Calculated properties

* Mn$_{2}$Pd$_{3}$ (I4/mmm, #139), Pt-on-Pd substitution (Pt$_\text{Pd}$) (next to 5 Mn and 9 Pd), doped with 16.7% platinum: HSE06 hybrid DFT (remark: not the ground state) total spin magnetic moment of the cell 19.07 μB, maximum site-projected spin moment 4.403 μB
* wolframite-type MgWO4 (P2/c), Sc substituting for W, 1 in 4: vdW-DF-cx total spin magnetic moment of the cell 3 μB, maximum site-projected spin moment 0.675 μB
* LaY$_{5}$N$_{6}$ (C2/m, #12), Gd-on-La substitution (Gd$_\text{La}$), 1-in-4 replacement: r2SCAN meta-GGA total spin magnetic moment of the cell 7 μB, maximum site-projected spin moment 6.957 μB
* Hf$_{5}$MnSb$_{2}$ (C2/c, #15), neutral Mn-on-Sb antisite (Mn$_\text{Sb}$), 32 atoms per supercell: r2SCAN meta-GGA (remark: doubtful) total spin magnetic moment of the cell 7.918 μB
* LiSc$_{2}$RuO$_{6}$ (P2$_{1}$/c, #14), Ti-on-Sc substitution (Ti$_\text{Sc}$), 1-in-8 replacement: r2SCAN+D3(BJ) (remark: not the ground state) total spin magnetic moment of the cell 11 μB, maximum site-projected spin moment 1.690 μB
* Mg$_{3}$Cd$_{2}$Zn$_{3}$O$_{8}$ (Pm, #6), neutral vacant Mg site (Va$_\text{Mg}$) (site 3 of 3), 32 atoms per supercell: r2SCAN+D3(BJ)-ATM total spin magnetic moment of the cell 2 μB, maximum site-projected spin moment 0.523 μB
* Sr$_{2}$FeNbO$_{6}$ (P2$_{1}$/c, #14), neutral vacant O site (Va$_\text{O}$) (site 3 of 3), 40 atoms per supercell: r2SCAN meta-GGA (remark: not the ground state) total spin magnetic moment of the cell 18 μB, maximum site-projected spin moment 3.960 μB
* SiTe2 (C2/c), Nb substituting for Si, 1 in 12: r2SCAN+D3(BJ) total spin magnetic moment of the cell 1 μB, maximum site-projected spin moment 0.760 μB
* alpha-CaB2H8 (Fddd), neutral Ca interstitial, 44-atom cell: vdW-DF-cx total spin magnetic moment of the cell 0.000 μB, maximum site-projected spin moment 0.000 μB
* ZnTe (P6$_{4}$22, #181), Ti-on-Zn substitution (Ti$_\text{Zn}$), 1-in-12 replacement: DFT (PBEsol) (remark: doubtful: the moment doesn't fit the electron count, so bands are partly filled on this k-mesh) total spin magnetic moment of the cell 1.889 μB, maximum site-projected spin moment 1.397 μB
* CsNaHgTe$_{2}$ (C2/m, #12), As-on-Te substitution (As$_\text{Te}$), 1-in-12 replacement: r2SCAN meta-GGA total spin magnetic moment of the cell 1 μB, maximum site-projected spin moment 0.429 μB
* Rb$_{2}$KTeH (P4/mmm, #123), neutral vacant H site (Va$_\text{H}$), 40 atoms per supercell: TM total spin magnetic moment of the cell 1 μB, maximum site-projected spin moment 0.021 μB
* LiGaI$_{4}$ (I-4, #82), neutral vacant Ga site (Va$_\text{Ga}$), 48 atoms per supercell: r2SCAN+D3(BJ)-ATM total spin magnetic moment of the cell 1 μB, maximum site-projected spin moment 0.334 μB
* In$_{5}$AlAs$_{3}$Sb$_{3}$ (Pm, #6), neutral In-on-As antisite (In$_\text{As}$) (site 1 of 3), 24 atoms per supercell: HSE06 hybrid DFT (remark: doubtful) total spin magnetic moment of the cell 0.000 μB
* alpha-SrSiO$_{3}$, Sb-on-Si substitution (Sb$_\text{Si}$) (site 2 of 2), 1-in-6 replacement: TM total spin magnetic moment of the cell 1 μB, maximum site-projected spin moment 0.252 μB
* Ba$_{3}$Rh$_{2}$BiO$_{9}$ (P-3m1, #164), neutral Bi self-interstitial (Bi$_\text{i}$), 30 atoms per supercell: r2SCAN+rVV10 (remark: doubtful: the moment doesn't fit the electron count, so bands are partly filled on this k-mesh) total spin magnetic moment of the cell 2.869 μB, maximum site-projected spin moment 0.763 μB
* hexagonal GeSb$_{4}$Te$_{7}$ (P-3m1, #164), Pt-on-Sb substitution (Pt$_\text{Sb}$) (site 1 of 2), 1-in-16 replacement: DFT-LDA (remark: doubtful) total spin magnetic moment of the cell 0.000 μB, maximum site-projected spin moment 0.000 μB
* CaCuPtO$_{4}$ (Imma, #74), F-on-O substitution (F$_\text{O}$) (4-fold site), 1-in-16 replacement: LDA+U total spin magnetic moment of the cell 3 μB, maximum site-projected spin moment 0.571 μB
* TaTe$_{2}$H (R3m, #160), neutral vacant H site (Va$_\text{H}$), 28 atoms per supercell: r2SCAN+rVV10 total spin magnetic moment of the cell 0.987 μB, maximum site-projected spin moment 0.119 μB
* Ga$_{6}$N$_{2}$P$_{3}$As (P3m1, #156), Si-on-As substitution (Si$_\text{As}$), 1-in-4 replacement: DFT (PBEsol) (remark: doubtful: the moment doesn't fit the electron count, so bands are partly filled on this k-mesh) total spin magnetic moment of the cell 0.556 μB, maximum site-projected spin moment 0.091 μB
* YCd$_{2}$SbO$_{6}$ (R3, #146), Mo-on-Sb substitution (Mo$_\text{Sb}$), 1-in-4 replacement: r2SCAN meta-GGA total spin magnetic moment of the cell 0.972 μB, maximum site-projected spin moment 0.601 μB
* Ba$_{2}$FeTaO$_{6}$ (Fm-3m, #225), Sn-on-Fe substitution (Sn$_\text{Fe}$), 1-in-4 replacement: DFT (PBEsol) (remark: not the ground state) total spin magnetic moment of the cell 14 μB, maximum site-projected spin moment 3.807 μB
* tetragonal SrHfO3 (I4/mcm), Mo substituting for Sr, 1 in 8: r2SCAN+D3(BJ) total spin magnetic moment of the cell 4 μB, maximum site-projected spin moment 2.777 μB
* Cu$_{4}$MnSi$_{2}$S$_{7}$ (P1, #1), neutral vacant S site (Va$_\text{S}$) (site 4 of 4), 28 atoms per supercell: HLE17 total spin magnetic moment of the cell 9.991 μB, maximum site-projected spin moment 4.499 μB
* CrIr2Rh (I-4m2), neutral Ir vacancy (site 1 of 2), 32-atom cell: r2SCAN+rVV10 (remark: doubtful) total spin magnetic moment of the cell 15.87 μB
* Cu$_{2}$Ga$_{2}$S$_{3}$Te (C2, #5), Pb-on-Ga substitution (Pb$_\text{Ga}$), 1-in-8 replacement: DFT (PBEsol) (remark: doubtful) total spin magnetic moment of the cell 0.408 μB, maximum site-projected spin moment 0.052 μB
* WCoMg2O6 (No. 146), Ni substitutional on Mg (Ni_Mg) (site 1 of 2), 1/8 substitution: r2SCAN meta-GGA total spin magnetic moment of the cell 14 μB, maximum site-projected spin moment 2.590 μB
* ZrBr2I2 (P-1), neutral Br vacancy, 30-atom cell: r2SCAN+D3(BJ) total spin magnetic moment of the cell 1 μB, maximum site-projected spin moment 0.330 μB
* tetragonal Pb$_{3}$O$_{4}$, Cd-on-Pb substitution (Cd$_\text{Pb}$) (6-fold site), 1-in-12 replacement: r2SCAN+rVV10 (remark: doubtful: the moment doesn't fit the electron count, so bands are partly filled on this k-mesh) total spin magnetic moment of the cell 1.664 μB, maximum site-projected spin moment 0.140 μB
* Na$_{3}$LuCl$_{6}$ (R3, #146), neutral vacant Na site (Va$_\text{Na}$) (site 2 of 3), 30 atoms per supercell: r2SCAN+D4 total spin magnetic moment of the cell 0.997 μB, maximum site-projected spin moment 0.161 μB
* HfSn$_{3}$S$_{6}$Se$_{2}$ (P3m1, #156), neutral Sn self-interstitial (Sn$_\text{i}$), 36 atoms per supercell: r2SCAN50 (remark: doubtful) total spin magnetic moment of the cell 0.500 μB, maximum site-projected spin moment 0.056 μB
* MgZn$_{3}$S$_{4}$ (P-43m, #215), Bi-on-S substitution (Bi$_\text{S}$), 1-in-16 replacement: rMGGAC total spin magnetic moment of the cell 1 μB, maximum site-projected spin moment 0.381 μB